At the one-shot HSE06 on r2SCAN+rVV10 orbitals and geometries level, an isolated slab with 5 metal-atom layers built from bulk P21/c ZrO₂ in the (1̄11) orientation (with 4 × (O replaced by NH) on each face per 44 Å² cell) (remark: not checked against measurements; sensitive to the arrangement of H; the k-mesh can miss a band edge) shows a mean electron affinity χ of the two faces, referenced to the bulk conduction band minimum of 0.46 eV.